Computed values

wurtzite Al0.67Sc0.33N(0001) capacitor with Ru(0001) electrodes under short-circuit boundary conditions, 8-cation-layer film, minority cations ordered in zigzag chains, hcp-Ru electrodes strained to the film lattice, monodomain model with sharp interfaces | r2SCAN+rVV10 (remark: this method missed its lab check; includes any change in the interface's bonding) | change in electron Schottky barrier height on polarization reversal (P away from minus toward the electrode) -0.29 eV | Φn(P away from electrode) − Φn(P toward electrode), scaled to a thick film -0.29 eV | effective charge-screening length l_eff -0.012 Å